Calculated properties

α-cristobalite SiO₂(101) surface with 4.9 single silanol groups/nm², reaction O-H* + Al(NMe2)3 → O-Al(NMe2)2* + HNMe2 (first ligand exchange), 1.63 nm² cell by HSE06-D3(BJ)//r2SCAN+rVV10 with a ωB97M-V cluster correction (remark: not checked against measurements) → E_ads before reaction (negative = bound) -1.63 eV, E(separated products) − E(separated reactants) -1.43 eV, net energy change for adsorption plus surface reaction, starting from separated reactants and excluding product desorption -3.25 eV, energy of desorption of the volatile reaction product 1.81 eV